Relaxed structures from a DFT study of these cases:
- a Ga dangling bond (backed by three N) with added NH2 near the interface of SiO2 on the polar faces of GaN
- a Ga dangling bond (backed by three N) near the interface of SiO2 on the polar faces of GaN

They can include metastable forms and reference structures, such as a clean host or a free molecule. Learned potentials proposed many of the starting structures, and made any amorphous part.

A periodic cell (Ga79H7N76O73Si33, charge +1, net moment 1 μB), relaxed in r2SCAN:
268
Lattice="11.4786 0 0 -0.4415 11.4701 0 0.483 -0.349 25.1699" pbc="T T T"
N 2.323 8.851 0.429
N 8.481 7.204 0.511
N 4.62 11.117 0.595
N 9.407 4.184 0.695
N 6.275 4.885 0.738
N 3.247 5.738 0.712
N 0.139 6.482 0.714
N 5.434 8.019 0.679
N 1.912 0.463 0.845
N 1.036 3.472 0.845
N 10.733 9.566 0.824
N 7.749 10.36 0.845
N 10.341 1.188 0.901
N 7.226 1.927 0.89
N 4.138 2.726 0.961
Ga 10.277 7.739 1.248
Ga 4.094 9.352 1.205
Ga 3.745 0.884 1.334
Ga 8.041 5.433 1.26
Ga 1.903 7.067 1.252
Ga 7.223 8.554 1.319
Ga 1.052 10.091 1.312
Ga 6.783 0.116 1.376
Ga 9.006 2.433 1.427
Ga 2.79 4 1.427
Ga 11.147 4.741 1.353
Ga 5.025 6.208 1.356
Ga 0.589 1.706 1.492
Ga 5.91 3.189 1.511
Ga 9.482 10.892 1.493
N 1.923 7.054 3.24
N 10.279 7.781 3.243
N 4.117 9.32 3.212
N 6.782 0.121 3.342
N 3.707 0.888 3.321
N 11.176 4.726 3.316
N 8.094 5.498 3.253
N 5.021 6.262 3.301
N 7.222 8.54 3.276
N 1.047 10.073 3.279
N 0.612 1.681 3.416
N 8.986 2.438 3.384
N 5.906 3.191 3.428
N 2.8 3.982 3.366
N 9.45 10.848 3.42
Ga 3.247 5.785 3.919
Ga 0.147 6.527 3.889
Ga 8.537 7.263 3.931
Ga 5.445 8.057 3.905
Ga 2.375 8.822 3.921
Ga 10.77 9.542 3.948
Ga 4.574 11.079 3.946
Ga 1.939 0.378 3.952
Ga 10.32 1.172 4.02
Ga 7.228 1.898 3.998
Ga 4.122 2.674 3.973
Ga 1.029 3.477 3.98
Ga 9.405 4.239 3.956
Ga 6.35 5 3.959
Ga 7.668 10.317 3.966
N 1.923 0.381 5.914
N 7.223 1.908 5.941
N 4.129 2.678 5.93
N 1.04 3.465 5.922
N 9.409 4.238 5.916
N 6.348 5.002 5.912
N 3.268 5.786 5.872
N 0.157 6.522 5.87
N 8.542 7.275 5.903
N 5.465 8.059 5.883
N 2.378 8.834 5.894
N 10.779 9.555 5.913
N 7.675 10.324 5.929
N 4.58 11.084 5.918
N 10.327 1.163 5.975
Ga 3.681 0.879 6.532
Ga 8.983 2.445 6.545
Ga 5.912 3.213 6.521
Ga 2.815 4.002 6.471
Ga 11.184 4.734 6.509
Ga 5.034 6.28 6.532
Ga 1.928 7.044 6.487
Ga 10.306 7.786 6.542
Ga 6.79 0.124 6.557
Ga 0.631 1.674 6.556
Ga 8.095 5.506 6.584
Ga 7.226 8.547 6.56
Ga 4.144 9.306 6.559
Ga 1.045 10.086 6.577
Ga 9.451 10.823 6.553
N 2.85 4.032 8.409
N 1.94 7.05 8.429
N 6.793 0.129 8.523
N 3.663 0.879 8.495
N 0.654 1.693 8.537
N 8.973 2.439 8.483
N 5.915 3.22 8.476
N 11.189 4.703 8.468
N 5.059 6.284 8.503
N 10.304 7.781 8.509
N 7.239 8.555 8.534
N 4.154 9.301 8.547
N 9.473 10.819 8.515
N 8.083 5.497 8.559
N 1.043 10.105 8.572
Ga 4.133 2.692 8.968
Ga 0.185 6.494 9.035
Ga 10.326 1.178 9.06
Ga 7.212 1.932 9.122
Ga 1.099 3.5 9.078
Ga 9.422 4.206 9.138
Ga 3.284 5.82 9.077
Ga 2.357 8.8 9.134
Ga 4.573 11.118 9.111
Ga 6.31 4.978 9.212
Ga 8.544 7.276 9.2
Ga 5.503 8.03 9.195
Ga 10.773 9.534 9.209
Ga 7.705 10.337 9.161
Ga 1.922 0.413 9.258
N 10.266 1.167 10.944
N 4.032 2.704 10.873
N 0.227 6.429 10.916
N 3.271 5.791 11.027
N 7.132 1.935 11.078
N 9.365 4.177 11.081
N 2.38 8.774 11.098
N 7.736 10.347 11.118
N 4.536 11.133 11.1
N 6.223 4.941 11.242
N 8.517 7.254 11.183
N 5.496 8.032 11.23
Ga 2.722 3.997 11.276
N 10.799 9.458 11.25
N 1.913 0.417 11.359
Ga 4.139 9.322 11.477
Ga 6.802 0.14 11.701
Ga 3.751 1.015 11.735
Ga 8.926 2.388 11.686
Ga 5.744 3.109 11.708
Ga 10.356 7.574 11.698
Ga 9.52 10.86 11.683
Ga 11.032 4.812 11.775
Ga 8.023 5.437 11.769
Ga 1.905 6.975 11.764
Ga 7.277 8.602 11.897
Ga 1.097 10.002 11.924
Ga 0.356 1.447 11.99
Ga 4.944 6.259 11.958
N 0.521 3.299 12.47
N 1.821 3.716 12.997
O 10.577 6.123 13.122
O 4.811 2.09 13.185
O 10.87 0.221 13.268
H 1.752 6.798 13.276
O 6.598 -0.16 13.443
O 8.876 1.947 13.445
H 2.212 3.024 13.64
H 1.722 4.569 13.559
O 8.154 5.288 13.565
O 7.355 8.941 13.692
O 1.389 9.676 13.671
O 4.712 6.311 13.78
Si 9.739 0.901 14.309
Si 9.544 5.618 14.294
Si 7.001 10.351 14.423
Si 4.902 2.427 14.803
O 8.403 11.12 14.83
O 5.989 3.637 14.905
O 3.11 8.043 14.934
O 3.463 10.622 14.94
O 10.111 4.304 15.026
Si 2.316 9.457 14.957
Si 3.869 6.633 15.128
O 3.404 2.918 15.24
O 2.727 5.439 15.294
O 9.535 6.873 15.307
O 10.525 1.694 15.478
O 5.328 1.19 15.725
O 6.004 10.223 15.707
O 0.931 3.492 15.785
Si 10.822 3.212 15.979
Si 2.446 4.004 16.005
O 7.313 5.826 16.048
Si 4.644 11.065 15.973
Si 6.729 4.297 16.199
O 1.471 9.557 16.312
O 4.704 6.71 16.55
Si 8.439 6.952 16.479
O 7.858 3.27 16.717
O 8.089 8.523 16.7
O 10.431 9.855 16.855
O 5.588 4.411 17.348
O 10.285 3.334 17.515
Si 0.423 9.583 17.519
Si 8.955 9.65 17.507
O 4.139 10.808 17.48
O 2.697 4.079 17.558
O 8.052 10.979 17.696
Si 5.223 5.905 17.892
O 9.063 6.462 17.887
Si 8.751 3.187 18.083
O 0.468 8.152 18.297
O 0.837 10.786 18.541
O 6.556 6.434 18.694
O 8.5 1.81 18.866
Si 4.804 -0.179 19.015
Si 7.942 0.302 19.015
Si 2.72 4.85 18.973
O 4.037 5.801 18.978
O 9.326 9.194 19.022
O 6.35 0.258 19.132
O 8.282 4.357 19.109
Si 8.086 5.968 19.087
O 1.415 5.781 19.162
O 3.929 1.167 19.266
Si 0.95 7.28 19.579
O 2.822 3.641 20.012
O 3.955 10.048 19.992
Si 1.133 -0.164 20.082
O 2.242 8.006 20.221
O 1.611 1.364 20.33
Si 3.081 2.078 20.318
Si 9.375 10.098 20.377
O 8.075 11.054 20.357
O 8.559 6.617 20.477
O 10.626 11.112 20.496
O 11.199 7.112 20.637
Si 2.822 9.344 20.928
O 1.6 10.398 21.057
Si 9.748 7.354 21.301
O 9.454 8.939 21.485
O 3.958 2.173 21.668
O 5.372 0.03 22.316
O 3.241 8.908 22.442
Si 4.853 1.466 22.796
O 9.673 6.742 22.823
O 5.742 8.952 23.388
O 4.943 4.464 23.498
O 11.087 4.58 23.53
O 1.13 7.642 23.508
O 6.07 2.231 23.558
O 9.802 2.216 23.615
O 8.39 4.406 23.627
O 2.349 5.037 23.555
O 1.148 1.184 23.725
O 6.992 6.551 23.651
O 7.816 -0.256 23.798
O 4.295 6.906 23.795
O 8.33 8.626 23.841
Si 2.305 8.691 23.769
O 9.941 10.638 23.82
Ga 5.629 10.693 23.761
Ga 0.781 5.89 23.918
Si 8.545 7.039 23.943
O 1.668 10.193 23.869
O 3.73 1.021 23.95
Si 9.817 3.757 24.037
Ga 6.629 3.998 23.952
Ga 10.883 0.882 24.093
Si 3.8 5.377 24.081
Si 5.756 7.555 24.075
Si 8.473 10.162 24.242
Si 2.338 0.271 24.253
H 7.683 1.544 25.033
H 1.529 3.069 24.991
H 11.159 9.338 24.977
H 4.701 2.402 25.115

A periodic cell (Ga79H7N76O73Si33, charge +1, net moment 1 μB), relaxed in r2SCAN:
268
Lattice="11.4786 0 0 -0.4415 11.4701 0 0.483 -0.349 25.1699" pbc="T T T"
N 2.298 8.832 0.435
N 8.454 7.186 0.508
N 4.595 11.09 0.603
N 9.375 4.167 0.693
N 6.244 4.865 0.744
N 3.219 5.717 0.709
N 0.113 6.465 0.708
N 5.406 7.993 0.679
N 1.003 3.453 0.845
N 10.702 9.544 0.824
N 7.719 10.336 0.842
N 1.878 0.441 0.855
N 10.309 1.173 0.903
N 7.19 1.908 0.896
N 4.101 2.708 0.966
Ga 10.246 7.718 1.244
Ga 4.068 9.328 1.211
Ga 3.714 0.865 1.333
Ga 8.009 5.417 1.259
Ga 1.875 7.045 1.254
Ga 7.192 8.532 1.317
Ga 1.02 10.07 1.313
Ga 6.756 0.095 1.38
Ga 8.97 2.415 1.425
Ga 2.755 3.982 1.43
Ga 11.115 4.724 1.351
Ga 4.992 6.186 1.364
Ga 0.557 1.689 1.496
Ga 5.873 3.169 1.519
Ga 9.45 10.873 1.488
N 1.888 7.029 3.243
N 10.237 7.759 3.237
N 4.082 9.3 3.215
N 6.742 0.103 3.343
N 3.67 0.873 3.324
N 11.134 4.707 3.314
N 8.047 5.48 3.251
N 4.975 6.24 3.309
N 7.178 8.519 3.274
N 1.01 10.051 3.277
N 0.571 1.662 3.419
N 8.938 2.421 3.381
N 5.857 3.174 3.436
N 2.755 3.961 3.367
N 9.405 10.828 3.414
Ga 1.903 0.359 3.946
Ga 9.36 4.223 3.948
Ga 3.205 5.755 3.936
Ga 0.106 6.508 3.886
Ga 8.494 7.244 3.926
Ga 5.404 8.033 3.911
Ga 2.339 8.799 3.916
Ga 10.729 9.522 3.934
Ga 4.534 11.062 3.947
Ga 10.273 1.153 4.009
Ga 7.179 1.882 3.999
Ga 4.072 2.661 3.989
Ga 0.987 3.459 3.984
Ga 6.305 4.98 3.968
Ga 7.623 10.296 3.962
N 1.883 0.36 5.906
N 7.158 1.895 5.941
N 0.981 3.444 5.924
N 9.35 4.226 5.905
N 6.291 4.983 5.921
N 3.216 5.745 5.892
N 0.109 6.508 5.865
N 8.488 7.259 5.897
N 5.414 8.032 5.891
N 2.34 8.812 5.884
N 10.731 9.538 5.892
N 7.618 10.301 5.925
N 4.534 11.069 5.92
N 10.265 1.142 5.96
N 4.065 2.674 5.951
Ga 3.638 0.868 6.534
Ga 0.574 1.645 6.532
Ga 8.921 2.433 6.523
Ga 5.849 3.199 6.541
Ga 2.737 3.974 6.535
Ga 11.125 4.718 6.5
Ga 1.888 7.024 6.477
Ga 10.251 7.774 6.522
Ga 0.999 10.061 6.55
Ga 9.397 10.798 6.53
Ga 6.742 0.109 6.56
Ga 8.036 5.493 6.581
Ga 4.976 6.255 6.552
Ga 7.173 8.527 6.566
Ga 4.101 9.29 6.559
N 11.109 4.704 8.45
N 1.906 7.036 8.412
N 6.749 0.119 8.528
N 3.629 0.872 8.498
N 0.578 1.631 8.495
N 8.899 2.433 8.457
N 5.836 3.211 8.501
N 2.702 3.988 8.498
N 4.983 6.255 8.527
N 10.241 7.781 8.486
N 7.18 8.533 8.545
N 4.117 9.291 8.547
N 0.995 10.071 8.534
N 9.411 10.785 8.488
N 8.01 5.493 8.556
Ga 10.238 1.146 8.995
Ga 4.05 2.693 9.021
Ga 0.139 6.506 8.97
Ga 7.149 1.927 9.133
Ga 0.925 3.426 9.099
Ga 9.343 4.199 9.109
Ga 3.203 5.781 9.115
Ga 2.317 8.786 9.118
Ga 4.535 11.105 9.115
Ga 1.885 0.371 9.194
Ga 6.249 4.966 9.241
Ga 8.497 7.261 9.201
Ga 5.446 8.005 9.207
Ga 10.728 9.527 9.188
Ga 7.656 10.318 9.163
N 0.2 6.503 10.846
N 10.193 1.157 10.878
N 3.987 2.721 10.928
N 7.103 1.94 11.095
N 0.846 3.393 11.129
N 9.326 4.184 11.051
N 3.217 5.771 11.059
N 2.354 8.805 11.073
N 7.719 10.343 11.118
N 4.525 11.132 11.116
N 8.502 7.247 11.198
N 10.776 9.477 11.244
N 1.905 0.389 11.266
N 6.197 4.942 11.282
N 5.463 8.024 11.263
Ga 2.662 3.981 11.455
Ga 4.109 9.323 11.485
Ga 11.066 4.821 11.553
Ga 6.789 0.138 11.708
Ga 3.716 1.005 11.7
Ga 0.396 1.535 11.665
Ga 8.903 2.399 11.67
Ga 10.344 7.594 11.657
Ga 9.514 10.886 11.674
Ga 5.709 3.104 11.75
Ga 8.011 5.426 11.79
Ga 1.868 7.014 11.769
Ga 7.263 8.602 11.9
Ga 1.074 10.022 11.917
Ga 4.894 6.25 11.976
O 10.725 5.965 13.077
O 10.977 0.33 13.17
O 4.802 2.129 13.252
O 8.982 2.017 13.444
N 2.451 4.118 13.366
O 6.656 -0.133 13.461
H 1.628 4.661 13.623
O 8.256 5.245 13.572
H 3.243 4.64 13.75
O 7.382 8.941 13.691
O 1.493 9.761 13.658
O 4.613 6.159 13.828
H 2.408 3.231 13.858
Si 9.852 0.932 14.255
Si 9.674 5.535 14.26
Si 7.082 10.369 14.413
O 8.521 11.123 14.733
Si 5.003 2.428 14.867
O 6.107 3.63 14.898
O 3.118 8.017 14.878
O 10.243 4.234 15.014
Si 2.393 9.474 14.95
O 3.586 10.587 14.973
Si 3.912 6.654 15.223
O 9.669 6.808 15.263
O 10.632 1.662 15.475
O 3.574 2.935 15.475
O 2.823 5.481 15.638
O 5.463 1.174 15.745
O 6.13 10.237 15.733
O 1.049 3.452 15.83
Si 10.935 3.168 16.006
O 7.399 5.863 16.019
Si 4.757 11.058 16.004
Si 2.542 3.974 16.192
Si 6.814 4.339 16.181
O 1.556 9.555 16.313
Si 8.568 6.948 16.432
O 4.84 6.859 16.567
O 8.243 8.526 16.648
O 7.934 3.323 16.738
O 10.534 9.894 16.876
O 5.629 4.485 17.286
O 10.373 3.315 17.526
Si 0.523 9.598 17.533
Si 9.053 9.658 17.502
O 4.227 10.829 17.509
O 8.131 10.977 17.69
O 2.659 3.952 17.76
Si 5.307 5.97 17.88
O 9.154 6.456 17.858
Si 8.835 3.204 18.093
O 0.547 8.167 18.316
O 0.958 10.799 18.549
O 6.645 6.448 18.694
O 8.575 1.82 18.856
O 4.096 5.837 18.935
Si 4.88 -0.137 19.042
Si 8.022 0.311 19.008
O 9.397 9.194 19.022
O 6.432 0.283 19.144
O 8.383 4.375 19.125
Si 2.796 4.873 19.074
Si 8.179 5.986 19.073
O 4.018 1.22 19.301
O 1.503 5.82 19.253
Si 1.019 7.323 19.623
O 4.028 10.091 20.023
Si 1.215 -0.109 20.071
O 2.966 3.724 20.173
O 1.659 1.439 20.27
Si 3.145 2.123 20.348
O 2.288 8.088 20.258
O 8.158 11.068 20.35
Si 9.454 10.11 20.37
O 8.635 6.651 20.457
O 10.709 11.124 20.468
O 11.262 7.147 20.671
Si 2.883 9.418 20.968
O 1.694 10.511 21.088
Si 9.801 7.378 21.317
O 9.52 8.966 21.495
O 3.956 2.132 21.733
O 5.391 0.005 22.331
O 3.258 8.957 22.488
Si 4.856 1.421 22.84
O 9.68 6.742 22.827
O 5.748 8.922 23.388
O 4.929 4.444 23.496
O 11.065 4.563 23.531
O 1.144 7.61 23.486
O 6.053 2.203 23.612
O 9.784 2.2 23.61
O 8.367 4.388 23.622
O 2.33 5.004 23.555
O 6.982 6.533 23.649
O 1.136 1.171 23.728
O 7.799 -0.27 23.805
O 4.276 6.883 23.787
O 8.326 8.613 23.826
Si 2.289 8.68 23.781
O 9.925 10.628 23.827
Ga 5.618 10.655 23.781
Ga 0.768 5.867 23.915
Si 8.534 7.027 23.937
O 1.602 10.162 23.889
O 3.727 0.944 23.977
Si 9.794 3.741 24.035
Ga 6.609 3.98 23.965
Ga 10.867 0.871 24.096
Si 3.78 5.353 24.078
Si 5.738 7.526 24.076
Si 8.456 10.146 24.241
Si 2.308 0.239 24.263
H 7.637 1.527 25.039
H 1.498 3.048 24.991
H 11.132 9.322 24.977
H 4.674 2.392 25.121

A periodic cell (Ga79H7N76O73Si33, charge +1, net moment 1 μB), relaxed in r2SCAN:
268
Lattice="11.4786 0 0 -0.4415 11.4701 0 0.483 -0.349 25.1699" pbc="T T T"
N 2.304 8.843 0.435
N 8.459 7.198 0.511
N 4.598 11.106 0.604
N 9.382 4.177 0.7
N 6.25 4.874 0.744
N 3.225 5.727 0.715
N 0.118 6.474 0.717
N 5.412 8.006 0.686
N 1.89 0.454 0.85
N 10.711 9.558 0.824
N 7.723 10.348 0.844
N 10.317 1.181 0.906
N 7.198 1.917 0.897
N 1.012 3.462 0.85
N 4.114 2.716 0.968
Ga 10.253 7.731 1.247
Ga 4.074 9.341 1.214
Ga 3.722 0.875 1.342
Ga 8.015 5.427 1.262
Ga 1.883 7.057 1.256
Ga 7.199 8.544 1.324
Ga 1.03 10.082 1.315
Ga 6.761 0.106 1.385
Ga 8.978 2.423 1.429
Ga 2.766 3.989 1.432
Ga 11.123 4.733 1.358
Ga 5.001 6.197 1.365
Ga 0.566 1.696 1.497
Ga 5.885 3.18 1.524
Ga 9.456 10.882 1.49
N 1.902 7.04 3.242
N 10.25 7.773 3.242
N 4.095 9.307 3.223
N 3.684 0.878 3.329
N 11.146 4.716 3.322
N 8.057 5.488 3.256
N 4.991 6.248 3.311
N 7.191 8.53 3.282
N 1.023 10.059 3.282
N 6.758 0.111 3.352
N 0.587 1.668 3.422
N 8.953 2.426 3.384
N 5.875 3.181 3.441
N 2.772 3.968 3.37
N 9.42 10.837 3.417
Ga 9.369 4.227 3.95
Ga 3.22 5.766 3.932
Ga 0.123 6.522 3.884
Ga 8.507 7.253 3.928
Ga 5.417 8.04 3.919
Ga 2.352 8.806 3.925
Ga 10.743 9.536 3.945
Ga 1.918 0.365 3.954
Ga 10.289 1.161 4.015
Ga 7.198 1.89 4.011
Ga 4.091 2.665 3.99
Ga 1.003 3.466 3.986
Ga 6.315 4.989 3.978
Ga 7.642 10.307 3.973
Ga 4.549 11.068 3.956
N 1.905 0.362 5.913
N 4.092 2.669 5.948
N 1.003 3.455 5.929
N 9.358 4.224 5.906
N 6.301 4.988 5.935
N 3.237 5.756 5.883
N 0.132 6.528 5.862
N 8.506 7.263 5.899
N 5.433 8.032 5.903
N 2.357 8.811 5.898
N 10.749 9.556 5.908
N 7.649 10.311 5.94
N 4.556 11.072 5.929
N 10.292 1.151 5.966
N 7.189 1.9 5.957
Ga 3.658 0.87 6.549
Ga 0.6 1.648 6.535
Ga 2.776 3.984 6.513
Ga 11.133 4.74 6.47
Ga 1.914 7.019 6.497
Ga 10.268 7.787 6.521
Ga 6.765 0.113 6.568
Ga 8.956 2.43 6.551
Ga 5.871 3.197 6.553
Ga 8.052 5.497 6.582
Ga 4.984 6.257 6.575
Ga 7.194 8.535 6.568
Ga 4.12 9.293 6.567
Ga 1.024 10.064 6.57
Ga 9.424 10.821 6.563
N 11.107 4.742 8.407
N 1.943 7.008 8.441
N 6.778 0.119 8.533
N 3.652 0.867 8.513
N 0.629 1.649 8.499
N 8.955 2.419 8.497
N 5.862 3.198 8.514
N 2.758 3.99 8.459
N 10.254 7.797 8.482
N 7.204 8.544 8.545
N 9.454 10.827 8.534
N 8.026 5.495 8.557
N 4.981 6.247 8.561
N 4.138 9.286 8.551
N 1.03 10.067 8.557
Ga 4.065 2.689 9.035
Ga 0.966 3.476 8.982
Ga 0.152 6.525 8.967
Ga 10.329 1.178 9.095
Ga 7.187 1.922 9.142
Ga 9.365 4.206 9.107
Ga 2.349 8.764 9.132
Ga 4.563 11.098 9.115
Ga 1.91 0.375 9.238
Ga 6.266 4.959 9.239
Ga 3.216 5.73 9.199
Ga 8.512 7.268 9.195
Ga 5.471 8.002 9.208
Ga 10.755 9.533 9.196
Ga 7.688 10.328 9.169
N 0.207 6.578 10.841
N 3.99 2.69 10.944
N 0.897 3.787 10.886
N 10.385 1.222 11.005
N 7.161 1.931 11.101
N 9.323 4.194 11.057
N 2.408 8.717 11.09
N 7.765 10.356 11.127
N 4.575 11.099 11.108
N 3.216 5.659 11.192
N 8.502 7.253 11.19
N 5.497 8.003 11.242
N 10.802 9.481 11.243
N 1.966 0.312 11.286
N 6.206 4.921 11.262
Ga 11.005 4.931 11.539
Ga 4.15 9.294 11.485
Ga 6.825 0.137 11.717
Ga 3.773 0.959 11.714
Ga 8.966 2.4 11.7
Ga 5.736 3.084 11.73
Ga 2.642 3.844 11.653
Ga 10.326 7.63 11.671
Ga 9.547 10.887 11.692
Ga 7.995 5.433 11.78
Ga 1.883 6.949 11.805
Ga 7.272 8.603 11.903
Ga 1.132 9.939 11.891
Ga 4.925 6.226 11.989
Ga 0.523 1.331 12.092
N 1.607 2.685 13.069
O 10.631 6.032 13.056
O 4.865 2.057 13.21
O 10.92 0.168 13.301
H 1.638 6.891 13.309
O 6.648 -0.149 13.463
O 8.974 1.948 13.461
H 1.022 3.308 13.627
O 8.197 5.242 13.564
O 7.391 8.943 13.695
O 1.451 9.736 13.655
H 2.166 2.224 13.793
O 4.81 6.327 13.812
Si 9.612 5.548 14.25
Si 9.797 0.876 14.333
Si 7.038 10.348 14.438
Si 4.96 2.422 14.817
O 6.047 3.634 14.891
O 3.177 8.068 14.881
Si 2.368 9.472 14.942
O 8.441 11.114 14.852
O 10.188 4.22 14.955
O 3.501 10.65 14.96
Si 3.922 6.653 15.124
O 3.474 2.928 15.264
O 2.782 5.464 15.261
O 9.622 6.797 15.275
O 10.61 1.658 15.496
O 6.04 10.214 15.72
O 5.389 1.194 15.755
O 0.985 3.496 15.776
Si 10.883 3.188 15.987
Si 2.503 4.035 15.968
O 7.356 5.841 16.022
Si 4.688 11.071 15.993
Si 6.774 4.314 16.18
O 1.516 9.52 16.298
Si 8.515 6.932 16.439
O 4.735 6.745 16.558
O 8.186 8.511 16.643
O 7.908 3.292 16.702
O 10.49 9.871 16.862
O 5.629 4.433 17.324
O 10.329 3.341 17.507
O 2.726 4.131 17.528
Si 0.483 9.576 17.516
Si 9.008 9.64 17.49
O 4.179 10.799 17.496
O 8.092 10.96 17.684
Si 5.265 5.923 17.884
O 9.114 6.448 17.861
Si 8.79 3.191 18.072
O 0.503 8.152 18.308
O 0.918 10.78 18.527
O 6.605 6.445 18.677
O 8.54 1.804 18.836
Si 4.849 -0.189 19.03
Si 7.987 0.294 19
Si 2.766 4.865 18.957
O 4.087 5.81 18.978
O 9.35 9.171 19.009
O 6.396 0.25 19.133
O 8.323 4.357 19.101
Si 8.131 5.971 19.067
O 1.46 5.79 19.178
O 3.976 1.156 19.284
Si 0.985 7.283 19.594
O 2.874 3.64 19.978
O 4.005 10.037 20.009
Si 1.183 -0.16 20.061
O 2.267 8.022 20.237
O 1.633 1.378 20.295
Si 3.11 2.082 20.307
O 8.127 11.054 20.342
Si 9.416 10.084 20.357
O 8.599 6.618 20.458
O 10.674 11.091 20.455
O 11.233 7.105 20.651
Si 2.856 9.355 20.944
O 1.653 10.431 21.059
Si 9.775 7.349 21.303
O 9.491 8.937 21.478
O 3.951 2.177 21.679
O 5.354 0.024 22.325
O 3.245 8.914 22.464
Si 4.836 1.46 22.807
O 9.667 6.736 22.823
O 5.734 8.945 23.4
O 4.926 4.456 23.5
O 11.069 4.571 23.538
O 1.124 7.631 23.507
O 6.052 2.221 23.574
O 9.78 2.211 23.619
O 8.37 4.402 23.631
O 2.332 5.025 23.558
O 1.127 1.176 23.729
O 6.977 6.546 23.652
O 7.794 -0.261 23.8
O 4.279 6.896 23.799
O 8.324 8.621 23.828
Si 2.292 8.685 23.777
O 9.919 10.636 23.824
Ga 5.608 10.685 23.771
Ga 0.766 5.881 23.922
Si 8.531 7.034 23.939
O 1.643 10.184 23.874
O 3.708 1.011 23.955
Si 9.796 3.752 24.043
Ga 6.61 3.989 23.961
Ga 10.862 0.878 24.098
Si 3.782 5.367 24.085
Si 5.739 7.545 24.082
Si 8.451 10.155 24.24
Si 2.316 0.262 24.257
H 7.649 1.535 25.04
H 1.504 3.06 24.996
H 11.14 9.332 24.977
H 4.681 2.393 25.123
